Calculated properties

formula & case & theory & remark & result \\
\hline
bare (0001)-oriented ruthenium surface & ordered monolayer of the thiol C2H6S (R-SH → RS* + ½ H2, R = ethyl), 5.29 molecules per nm², 1 per cell & BEEF-vdW on rev-vdW-DF2 geometries & not checked against measurements & reaction energy per molecule (from the uncoated surface and the gas, negative if favourable) -1.81 eV; work function of the uncoated surface 5.23 eV \\
atomic Co adsorbed on Si-terminated CoSi2(111) precovered with 2.7 Co per nm² & 1.12 nm² cell & rev-vdW-DF2 & - & net Bader charge on the adsorbate -0.31 e; work function change on adsorption -0.06 eV; highest harmonic wavenumber of the adsorbate 219 cm-1 \\
the reaction Ni(CH2CHCH2)(Cp)* → Ni(cyclo[CCHCHCHCH])(CH2CHCH2)* + H* on Al/Ni-terminated NiAl(110) precovered with 12.8 Al per nm² & 0.94 nm² cell & harmonic transition-state theory on r2SCAN+rVV10//rev-vdW-DF2 & the same calculation in rev-vdW-DF2 missed its lab check on clean surfaces' barriers; the surface itself rearranges; an adsorbed state may be short-lived & log10 of the backward rate constant in s⁻¹ (300 °C, per site at unit coverages) -6.4 \\
bare (111)-oriented copper surface & ordered monolayer of the carboxylic acid C13H10O2 (R-COOH → RCOO* + ½ H2, R = biphenyl-4-yl), 5.21 molecules per nm², 2 per cell & BEEF-vdW on rev-vdW-DF2 geometries & not checked against measurements & reaction energy per molecule (from the uncoated surface and the gas, negative if favourable) -0.44 eV; work function of the uncoated surface 4.99 eV \\